Sr2Ni9B (strontium nickel boride) (#191) / r2SCAN meta-GGA (remark: the magnetic order is undecided) / largest atom-resolved magnetic moment: 0.63 Bohr magnetons / magnetic polarization J: 0.22 T / magnitude of the spin polarization at the Fermi level: 67 % / energy gain of the FM state over the most stable alternative spin configuration: 2 meV per magnetic atom
Ti4WC5 (titanium tungsten carbide) (#87) / r2SCAN meta-GGA / G: 221 GPa / E-modulus: 530 GPa
OsMg6Te35O78 (#1) / r2SCAN meta-GGA / mean atomic volume: 14.3 Å3/atom
Li4Ca3AlPN6 (Cm) / r2SCAN meta-GGA / calculated E_gap: 3.14 eV
GeOsS (P212121) / r²SCAN+rVV10 / bulk modulus B: 173 GPa
Os3As2S4 (P21) / HSE06 hybrid DFT / calculated direct gap E_g^dir: 1.08 eV / bandgap calculated with spin–orbit coupling (SOC): 0.88 eV
intermetallic BaZr6Pb (#63) / r2SCAN meta-GGA / magnetic moment: 0.00 Bohr magnetons per atom
CrPt4Ga2 (Pnma), (001) surface / r2SCAN meta-GGA (remark: on (001), O next to Ga and Pt, H to Pt) / final-state energy for H2O dissociation onto adjacent sites (r2SCAN): -0.25 eV